DFT results

At the PBEsol level, Ga5AlP2As4 (R3) (+3.6% uniaxial strain along [1-100]) shows a cell volume per atom of 22.2 Å^3/atom.
According to PBEsol, wurtzite BAs (P63mc) (at 12 GPa) has a lowest q = 0 optical phonon frequency ν_opt (minus sign if imaginary) of 126.1 cm-1, an ε_∞ (isotropic average) of 9.496, a direction-averaged lattice contribution to the thermal conductivity at 300 K of 987.0 W/m·K, a phonon thermal conductivity perpendicular to the c-axis at 300 K of 1045 W/m·K, a κ_L along the c axis at 300 K of 871.0 W/m·K and a direction-averaged lattice contribution to the thermal conductivity at 300 K with every element isotopically pure of 1107 W/m·K. In experiments on BAs (zincblende, F-43m) at ambient pressure, the thermal conductivity is 1300 W/(m K) (single crystal, 298 K, nearly defect-free) and the thermal conductivity is 11.4 W/(cm K).
At the HSE06 level, TaPd5 (#65) shows a lowest q = 0 optical phonon frequency ν_opt (minus sign if imaginary) of 90.15 cm-1.
According to PBEsol, K2CuAuO4 (#38) (remark: without LO-TO splitting) has a highest phonon wavenumber at q = 0 (without LO–TO splitting) of 633 cm-1.
At the PBEsol level, Na2AgAsS4 (#82) shows a m_e* of 0.33 m₀.
At the r2SCAN level, Ca2Cd3Se4Te (#8) ([100] axis strained uniaxially by +2.25%) (remark: without LO-TO splitting) shows a highest phonon wavenumber at q = 0 (without LO–TO splitting) of 205 cm-1.
At the r2SCAN level, MgScZr2C (#123) shows a phonon resistivity ρ_ph perpendicular to c at T = 300 K of 38.71 μΩ·cm, a ρ_c (phonon-limited, 300 K) of 35.90 μΩ·cm, a total EPC strength λ of 0.292 and an electron mean free path at 300 K of 6.057 nm.
At the SevenNet-l3i5 (machine-learned potential) level, Nb6C2ON3 (#8) (biaxial ε_∥ = -2.4%, (001) plane) shows a lowest q = 0 optical phonon frequency ν_opt (minus sign if imaginary) of 128.1 cm-1.
According to r2SCAN, B5N2P2As (Imm2) has a hole effective mass (harmonic mean over directions) of 0.293 m₀.
According to BEEF-vdW, Ni3Ge (#194) has a cell volume per atom of 11.6 Å^3/atom.
According to r2SCAN+D3(BJ), Ba3As2Bi (#189) has a cell volume per atom of 38.9 Å^3/atom.
At the r2SCAN0 level, KPtO6I (#149) (biaxial ε_∥ = +1.5%, (11-20) plane) shows a computed band gap E_g of 4.83 eV.